First-principles data

At the DFT-PBEsol level, the (1 0 0) D022 niobium trialuminide surface (I4/mmm, No. 139) (3.8 Å film) shows a density of states within about 0.2 eV of the Fermi level of 0.986 states/eV per atom. At the SevenNet-l3i5+D3(BJ) (machine-learned potential) level, HfZrSeS5 (Pm) shows a bulk modulus of 30 GPa. According to PBE+D3, a 2D sheet of rhombohedral CdGeBr6 (R3, No. 146) (3 layers) (remark: doubtful) has an electron affinity of 5.41 eV. According to PBE+D3(BJ), monoclinic ordered CdBiO2Br0.5Cl0.5 (Pm, No. 6) has a formation energy of -1.24 eV per atom.